Calculated properties

Compound	Symmetry	Theory	Remark	net magnetization [μB per atom]
NiAsO3	No. 1	r2SCAN meta-GGA	-	0.0
TcLa4Si5O18	No. 1	r2SCAN meta-GGA	-	0.0
Ba3Fe2O6	I4/mmm	r2SCAN meta-GGA	-	0.0
GaCaN	No. 129	r2SCAN+rVV10	-	0.0
Cd8Cu16GeSi7Se24S8	No. 8	r2SCANh	-	0.0
chalcopyrite CuAlSe2	I-42d	HSE06+D3	-	0.0
Sb3Te2Se2	No. 12	r2SCAN+rVV10	-	0.0
Sr3CaTi4O12	C2	r2SCAN+rVV10	-	0.0
Ni6YGe4	No. 187	r2SCAN meta-GGA	-	0.0
Sn2Na5	No. 166	r2SCAN meta-GGA	-	0.0
RbAu2In5	Immm	r2SCAN meta-GGA	-	0.0
HoScB2O6	No. 148	HSE06 hybrid DFT	4f moments left out	0.0